DFT results

ZrPdSi (Pnma), neutral Ag interstitial, 24-atom cell, from the pure elements | PET-OMat-S+D3(BJ) (machine-learned potential) | defect formation energy: 6.08 eV
YCu2Zn (Pnma), (1 0 0)-oriented surface, d_slab = 3.4 Å | r2SCAN | workfunction: 3.72 eV
Ba2Zn7Al (P-4m2), Au substituting for Zn (site 4 of 5), 7.14% Au | HSE06 | density of electronic states g(E) within roughly 0.4 eV on either side of the Fermi level: 0.532 states/eV per atom
Cd4Zn2SeS3Te2 (Cm) | Stillinger-Weber (force field) | atomic volume: 26.2 Å^3/atom
Sc3Ir2Co (Cmmm), (0 1 0)-oriented surface, d_slab = 20.1 Å | PBEsol | workfunction: 4.07 eV
ScBiS2, slab cut parallel to the (010) plane, ~7 Å thick ({11-20} of the parent hexagonal lattice), outermost Sc replaced by Lu | vdW-DF-cx (remark: doubtful) | workfunction: 3.61 eV
LaSc2Zn (P4/mmm), V_La⁰, supercell of 32 atoms | HSE06 | density of electronic states g(E) within roughly 0.4 eV on either side of the Fermi level: 0.892 states/eV per atom
L12 NbRh3, (3 1 1)-oriented surface, d_slab = 7.0 Å | HSE06 | calculated band gap E_g: 0.00 eV
HfSn4S9Se (Cm) | SG4 (remark: doubtful) | harmonic average of the effective mass of holes over crystal directions: 0.432 m_e
ZrGeO4 (zirconium germanate) (I4_1/amd), H_O, 1 in every 24 substituted | HSE06 | cell length a: 6.689 Å | length of lattice vector c: 6.284 Å | d_avg (doped site to nearest atom): 1.814 Å | change in average atomic volume: 0.062 %
Pb5SnS2Te4 (Pm), S_Te⁰ (site 1 of 4), supercell of 24 atoms | HSE06 | calculated max. energy gap near E_F: 0.840 eV | calculated E_LUMO − E_HOMO: 0.840 eV
Cu4In2Al2S6TeSe (P1) | rVV10 | harmonic average of the effective mass of holes over crystal directions: 0.408 m_e